{"compound": "MoSi2", "space_group": "I4/mmm", "system": "Ir on Si's site", "method": "PBEsol on r²SCAN geometries", "remark": "not checked against measurements; may not be converged with the cell's size", "Ir impurity formation energy, referenced to bulk Ir and bulk Si [eV]": 3.20}
{"compound": "substitutional S at the Ti site 5.1 Å below the Si/Ti-terminated Ti5Si3(0001) surface", "system": "off-site relaxation of S", "method": "BEEF-vdW on rescaled rev-vdW-DF2 geometries", "remark": "the same calculation in rev-vdW-DF2 missed its lab check on pure metals", "substitutional formation energy E_f (μ_S from gaseous H2S minus H2, μ_Ti from bulk solid Ti) [eV]": 0.60}
{"compound": "adsorbate-free Pt (111) facet", "system": "C atom (in C11H10Co2O5; bonded to O and Co, and to Pt of the surface; one of 3 alike) of the adsorbed product of the step CCTBA → CO* + C11H10Co2O5* (CCTBA dissociates at its Co-C bond), adsorption density 0.94 nm⁻²", "method": "r²SCAN on r²SCAN+rVV10 geometries", "remark": "the program warned about the relaxation's electronic state; the product may have lower forms", "Bader atomic charge q(C) in the electronic ground state [e]": 0.93, "atoms-in-molecules (AIM) charge on C with the core vacancy present and its charge counted [e]": 0.25, "core-hole-induced increase in the adsorbate's Bader electron count (overestimates CT)": 1.07, "range (max − min) of C 1s shifts over like atoms in the initial-state approximation [eV]": 0.18}
{"compound": "bixbyite In2O3", "system": "Hg_In, at the In site with 6 O neighbors (average distance 2.19 Å), spin moment 0 μB in the +1 charge state and 1 μB in the 0 charge state", "method": "DD-r²SCAN + one-dimensional multiphonon theory with HSE06 coupling", "remark": "a lower electronic state was found; from an extrapolated curve; other routes probably dominate; depends on where the coupling is taken; such values missed their lab check badly, and real capture can be far faster", "direct nonradiative multiphonon electron capture cross section at room temperature, initial charge state +1 [cm²]": 2e-23}
{"compound": "monoclinic HfO2", "system": "Ta_Hf–C_O pair, ground-state structure at each charge state q", "method": "r²SCAN", "remark": "not checked against measurements", "lowest principal value of the elastic dipole tensor for q = -1, E_F = E_VBM (positive = expansive) [eV]": -0.8, "P_2 (principal elastic dipole components ordered P_1 ≤ P_2 ≤ P_3, positive = expansive), q = -1, E_F = E_VBM [eV]": 2.6, "most positive principal value of the elastic dipole tensor for charge state -1, Fermi level pinned at the VBM (positive for an expansive defect) [eV]": 6.1}
{"compound": "amorphous In-Ga oxide (In:Ga = 3:1)", "system": "metal with a share of the trapped electrons at an O vacancy holding one H (charge -1; with two electrons trapped on metals)", "method": "HSE06 on r²SCAN geometries", "remark": "such values missed their lab check, which had only other elements; a learned potential made the glass; most sites may ionize in a larger cell; some sites aren't minima in HSE06; some sites include a lasting rearrangement of the glass; most sites are probably less stable than at charge +1", "¹¹⁵In NMR quadrupolar coupling magnitude abs(C_Q), averaged over the 6 sites with 5 In–O bonds each [MHz]": 154}
{"compound": "Al(CH3)3 adsorbed on F-precovered (14.9 nm⁻²) Al-terminated RuAl(100)", "system": "periodic surface cell of 1.07 square nanometres", "method": "optB88-vdW//rev-vdW-DF2", "remark": "the same calculation in rev-vdW-DF2 missed its lab check on clean surfaces; the surface itself rearranges", "ΔE_ads (negative for stable adsorption) [eV]": -0.95}
{"compound": "alpha-Al2O3", "space_group": "R-3c", "system": "Ca on Al's site next to a vacancy of O, charge +1, atom: Ca with 7 O at 2.10 to 2.87 Å, part of the defect", "method": "HSE06 ΔSCF on r²SCAN geometries", "remark": "such values missed their lab check, which had only other elements", "Ca 2p BE shift referenced to the calcium-on-aluminum defect with charge -1 [eV]": 2.41}
{"compound": "amorphous ZnSnO3", "system": "reaction Zn-O + H2 → Zn-H + H-O of one molecule with one Zn-O bond, at one 2.07 Å bond picked for a low transition state, with the attacked Zn bonded to 4 O, and the leaving O to 3 Zn and 1 Sn at angles of 97°, 111° and 125° to the bond, with the molecule beside it, before it reacts", "method": "r²SCAN+rVV10", "remark": "a learned potential made the glass; other bonds change too", "q_Bader(attacked Zn) [e]": 1.33, "AIM charge on the departing oxygen atom [e]": -1.23, "net Bader charge on the reacting molecule's attacking H [e]": -0.08, "net atomic charge of the transferred H from Bader analysis [e]": 0.08}
{"compound": "Al7BN8", "space_group": "Cm", "system": "Ru_i, alloy with ordered site occupancies", "method": "DD-RSH-CAM", "remark": "a lower state may be missing; this method missed its lab check", "max. stable charge state q [e]": 4}
{"compound": "wurtzite AlN", "space_group": "P63mc", "system": "Ge on Al's site next to S on N's site, charge -1, spin 1/2, about Cs symmetry, nucleus: Al with 4 N at 1.86 to 1.91 Å, 4.79 Å from the atom with the most spin, mean of 3 alike", "method": "PBEsol on HSE06 geometries", "remark": "the isotropic part lacks core polarization", "²⁷Al isotropic hyperfine coupling constant [MHz]": 16.9, "²⁷Al anisotropic hyperfine constant b (A∥ = a + 2b) [MHz]": 0.84}
{"compound": "hydroxylated α-cristobalite SiO2(101) surface (4.9 ≡Si–OH per nm²) with HF added at 2.5 per nm²", "system": "one impact of a neutral 50 eV Ar atom, at normal incidence onto a 0 K slab, aimed 0.1 Å from the highest Si, flight line 0.65 Å from F (0.4 Å above the top) and 0.10 Å from Si (1.1 Å below the top), depth below the top host atom, heights above it negative", "method": "r²SCAN molecular dynamics", "remark": "the total energy wasn't well conserved; one trajectory, not a mean", "potential energy change at 0.8 fs [eV]": -0.01, "potential energy change at 5 fs [eV]": 0.13, "potential energy change at 9.2 fs [eV]": 1.80, "potential energy change at 13.4 fs [eV]": 10.41, "potential energy change at 16.1 fs [eV]": 14.98, "potential energy change at 19.2 fs [eV]": 10.89}
{"compound": "entrance-channel complex of the gas-phase Ti(CH3)Cl3 + HCOOH → Ti(HCOO)Cl3 + CH4 protolysis", "system": "2S+1 = 1", "method": "PBE0-D3(BJ)//ωB97X-D3(BJ)", "remark": "not checked against measurements", "enthalpy change from the free reactants at 298 K [kJ/mol]": -40.7}
{"compound": "Σ21 (111) twist grain boundary in fcc Ag", "method": "r²SCAN + Landauer transport", "remark": "this method missed its lab check", "area-specific resistance [fΩ m²]": 0.0889, "mean electron reflection probability [%]": 7.15, "areal Landauer conductance [×10¹⁵ S/m²]": 0.8043}
{"compound": "hexagonal BN", "system": "H_i–O_N pair, at the measured lattice, charge +1, spin 1/2, about Cs symmetry, nucleus: B with 3 N at 1.44 to 1.46 Å, 2.35 Å from the atom with the most spin, mean of 2 alike", "method": "DD-PBE0 on HSE06 geometries", "¹¹B isotropic HFCC [MHz]": -3.69, "¹¹B anisotropic hyperfine constant b (A∥ = a + 2b) [MHz]": 1.19, "¹¹B quadrupolar coupling constant C_Q [MHz]": 3.73, "N↑ − N↓ in the atom's Voronoi cell [electrons]": 0.004}
{"compound": "amorphous InGaZnO_x (In/Ga/Zn molar ratio 3/2/1)", "system": "O atom (bonded to 4 In; 3.88 Å from the defect) at an O vacancy with one H 2.8 Å away (charge -1; as H on metal; the missing O was bonded to 4 In; the metals nearest to the vacant site are In at 1.7 Å, In at 2.0 Å, In at 2.2 Å, In at 2.4 Å and Ga at 3.4 Å)", "method": "HSE06 on r²SCAN geometries", "remark": "such values missed their lab check; a learned potential made the glass; it may ionize in a larger cell; metals trap two of the electrons, and in HSE06 such forms are almost never as stable as charge +1", "C_Q (e²qQ/h) of ¹⁷O [MHz]": 3.31}